First-principles data

According to r2SCAN, the 121Sb Mössbauer spectrum of Sr2Pd4Sb3P (P-4m2) has a mean isomer shift against InSb of 0.77 mm/s. According to r2SCAN, the 121Sb Mössbauer spectrum of KSb3O4Br2 (Amm2) has a mean isomer shift against InSb of -6.33 mm/s. At the r2SCAN level, the 121Sb Mössbauer spectrum of HfZrRh2Sb2 (R3m) shows a mean isomer shift against InSb of 2.60 mm/s. At the r2SCAN level, the 121Sb Mössbauer spectrum of monoclinic Pd7Sb3 (C2/m) shows a mean isomer shift against InSb of 0.97 mm/s. According to r2SCAN, the 121Sb Mössbauer spectrum of orthorhombic ZrZnSb2 (Amm2) has a mean isomer shift against InSb of -0.09 mm/s. At the r2SCAN level, the 121Sb Mössbauer spectrum of cubic MnCoSb (Fm-3m) shows a mean isomer shift against InSb of 1.83 mm/s. At the r2SCAN+rVV10 level, the 121Sb Mössbauer spectrum of rhombohedral Sb3AsTe3 (R-3m) shows a mean isomer shift against InSb of -5.08 mm/s. According to r2SCAN, the 121Sb Mössbauer spectrum of tetragonal SmNiSb2 (P4/nmm) has a mean isomer shift against InSb of 0.23 mm/s. At the r2SCAN+rVV10 level, the 121Sb Mössbauer spectrum of orthorhombic Y5Sb4Se (Immm) shows a mean isomer shift against InSb of 1.58 mm/s. At the r2SCAN level, the 121Sb Mössbauer spectrum of hexagonal LaRh6Sb4 (P-6m2) shows a mean isomer shift against InSb of 2.06 mm/s. At the r2SCAN+rVV10 level, the 121Sb Mössbauer spectrum of triclinic C6H18FeHgN4S5Sb2 (P-1) shows a mean isomer shift against InSb of -3.86 mm/s. According to r2SCAN, the 121Sb Mössbauer spectrum of rhombohedral Ag7Sb9O25 (R3m) has a mean isomer shift against InSb of 7.43 mm/s. At the r2SCAN+rVV10 level, the 121Sb Mössbauer spectrum of monoclinic BiSb7 (Pm) shows a mean isomer shift against InSb of -2.59 mm/s. At the r2SCAN level, the 121Sb Mössbauer spectrum of hexagonal TiPdSb (P-62m) shows a mean isomer shift against InSb of 2.51 mm/s. At the r2SCAN level, the 121Sb Mössbauer spectrum of orthorhombic ScVCo2Sb2 (Pmn21) shows a mean isomer shift against InSb of 2.78 mm/s. At the r2SCAN level, the 121Sb Mössbauer spectrum of tetragonal DyCuSb2 (P4/nmm) shows a mean isomer shift against InSb of 0.20 mm/s. At the r2SCAN+rVV10 level, the 121Sb Mössbauer spectrum of monoclinic ordered CdSnSb1.5As0.5 (C2) shows a mean isomer shift against InSb of -0.11 mm/s. At the r2SCAN level, the 121Sb Mössbauer spectrum of monoclinic Ti4Ta2C3Sb3 (C2/c) shows a mean isomer shift against InSb of 0.42 mm/s. According to r2SCAN+rVV10, the 121Sb Mössbauer spectrum of tetragonal La4Ni4Bi3Sb5 (P-4m2) has a mean isomer shift against InSb of 1.09 mm/s. At the r2SCAN level, the 121Sb Mössbauer spectrum of MnSb2O6 (C2/m) shows a mean isomer shift against InSb of 6.55 mm/s. At the r2SCAN+rVV10 level, the 121Sb Mössbauer spectrum of monoclinic BiSb3S6 (P21/m) shows a mean isomer shift against InSb of -5.95 mm/s. According to r2SCAN, the 121Sb Mössbauer spectrum of Pt2SnSb3 (Pm) has a mean isomer shift against InSb of -0.28 mm/s. At the r2SCAN+rVV10 level, the 121Sb Mössbauer spectrum of tetragonal Ba2ScAg3Sb4 (P-4m2) shows a mean isomer shift against InSb of 0.03 mm/s. At the r2SCAN level, the 121Sb Mössbauer spectrum of monoclinic Rh4InSb3 (Pm) shows a mean isomer shift against InSb of 1.32 mm/s. According to r2SCAN+rVV10, the 121Sb Mössbauer spectrum of Li3Mg5PbSb3 (R3m) has a mean isomer shift against InSb of 1.83 mm/s. According to r2SCAN+rVV10, the 121Sb Mössbauer spectrum of tetragonal PrPdSb2 (P4/nmm) has a mean isomer shift against InSb of -0.09 mm/s. According to r2SCAN+rVV10, the 121Sb Mössbauer spectrum of tetragonal Ba2Ag3SnSb4 (P-4m2) has a mean isomer shift against InSb of -0.56 mm/s. According to r2SCAN, the 121Sb Mössbauer spectrum of trigonal Mn2Sb2O7 has a mean isomer shift against InSb of 8.49 mm/s. At the r2SCAN+rVV10 level, the 121Sb Mössbauer spectrum of tetragonal BaAgSb2 (P4/nmm) shows a mean isomer shift against InSb of -0.55 mm/s. At the r2SCAN level, the 121Sb Mössbauer spectrum of cubic Sm3Sb5O12 (I-43m) shows a mean isomer shift against InSb of -2.87 mm/s. At the r2SCAN+rVV10 level, the 121Sb Mössbauer spectrum of hexagonal CaSb (P-62m) shows a mean isomer shift against InSb of 0.36 mm/s. According to r2SCAN, the 121Sb Mössbauer spectrum of tetragonal Ti10MnSb5 (I422) has a mean isomer shift against InSb of 2.34 mm/s.